| Crystal | Symmetry | experiment | Functional | Remark | Mass per unit volume [g/cm³] |
|---|---|---|---|---|---|
| Fe1 Ga2 Ni1 Pt4 | P4/mmm, tetragonal | - | r²SCAN | - | 15.2 |
| Cu1 Ga1 Ni2 | Fm-3m, cubic | - | r²SCAN | elastically unstable | 9.19 |
| B6 Zr5 | Cmmm, orthorhombic | - | r²SCAN | - | 6.22 |
| BaCu2GeSe4 | I222 | BaCu2GeSe4 (trigonal, P31): density = 5.462 g/cm³ (single crystal, from X-ray cell) | r2SCAN+rVV10 | - | 5.35 |
| Ba1 Fe1 O4 | Pnma, orthorhombic | - | r2SCAN+U | - | 4.69 |
| Al1 Cu1 Ge2 Sr1 | I-4m2, tetragonal | - | r²SCAN | - | 5.47 |
| Al1 Ni2 O4 | Imma, orthorhombic | - | r2SCAN+U | - | 5.19 |
| Y3Co7Si2 | R-3m | - | r²SCAN | - | 6.99 |
| O3 S1 | Ama2, orthorhombic | O3 S1 (gamma, Pna21): density = 2290 kg/m³ (263 K) | r2SCAN+rVV10 | - | 2.65 |
| F8 I2 Pb5 | R3m, rhombohedral | - | r2SCAN+rVV10 | - | 8.03 |
| Ir1 Te5 | C2/m, monoclinic | - | r2SCAN+rVV10 | - | 8.15 |
| La3RhAu | Cmcm | - | r²SCAN | elastically unstable | 7.91 |
| In5 Mg1 | Cmmm, orthorhombic | - | r²SCAN | elastically unstable | 6.63 |
| Er3 Fe4 Ge4 | Immm, orthorhombic | - | r²SCAN | - | 8.89 |
| LaZrSn | P4/nmm | - | r²SCAN | - | 6.57 |
| As2 Au4 Ba1 | C2/m, monoclinic | - | r2SCAN+rVV10 | elastically unstable | 10.7 |
| Mn4 Si2 Zr1 | P4_2/mnm, tetragonal | - | r²SCAN | - | 6.14 |
| Ga1 In14 Sn1 | P4/mmm, tetragonal | - | r²SCAN | elastically unstable | 7.20 |
| Zn2GaSn | I-42d | - | r²SCAN | elastically unstable | 6.55 |
| Ba1 Ir1 Ni1 P2 | I-4m2, tetragonal | - | r²SCAN | elastically unstable | 7.74 |
| Cu1 F5 Ni1 | Immm, orthorhombic | - | r2SCAN+U | - | 4.31 |
| O2 Si1 | P2/c, monoclinic | O2 Si1 (amorphous, fused quartz fiber): density = 2.2 g/cm³ | r²SCAN | - | 1.76 |
| Mg4AuBi | Pmc21 | - | r²SCAN | - | 6.19 |
| SrAgCoF6 | P42nm | - | r2SCAN+U | - | 4.38 |